DFT results

reaction Rh(cod)(Cp)* → Rh(cyclo[CH2CH2CHCHCH2CHCHCH])(Cp)* + H* on Rh(111) precovered with 5.1 O per nm², 1.57 nm² cell, cod: 1,5-cyclooctadiene by rev-vdW-DF2 -> stretched C-H bond length in the TS geometry (bond breaking) 1.60 Å, imaginary frequency of the transition state (magnitude, rigid slab) 796 cm^-1, transition-state net Bader charge of the adsorbate 0.45 e, ZPE(TS) − ZPE(reactant state) -0.11 eV
amorphous In-Ga-Zn oxide (In:Ga:Zn = 1:3:2), Ga atom (bonded to 4 O at 1.82 to 1.90 Å) (the lower in coupling of 2 such), defect-free, quenched sample 1 by LAK on r²SCAN geometries (remark: such values missed their lab check; a learned potential made the glass) -> C_Q(⁷¹Ga) -15.9 MHz
non-crystalline Ga2O3, O atom (neighbours Ga at 1.76 Å (which has 4 O), Ga at 1.81 Å (4 O); 2.56 Å from the defect) at an O vacancy holding one H (charge -1; as H on metal; the missing O was bonded to 3 Ga; nearest metals Ga at 1.5 Å, Ga at 1.7 Å, Ga at 2.2 Å, Ga at 2.9 Å and Ga at 3.4 Å) by HSE06 ΔSCF on r²SCAN geometries (remark: not checked against measurements; a learned potential made the glass; metals trap two of the electrons, and in HSE06 such forms are almost never as stable as charge +1; includes a lasting rearrangement of the glass; without the cell's charged background, about 0.2 eV higher per unit of positive charge) -> XPS chemical shift ΔEb of the O 1s level relative to its mean in the defect-free film -0.88 eV
MoSi2(10-11) surface reaction SiClF3* → SiClF2* + F* (hexagonal crystal structure, Si-terminated slab) by optB88-vdW//rev-vdW-DF2 (remark: the same calculation in rev-vdW-DF2 missed its lab check) -> energy barrier for the surface reaction from the adsorbed initial state 0.95 eV, TS energy vs. gas-phase reactant 0.58 eV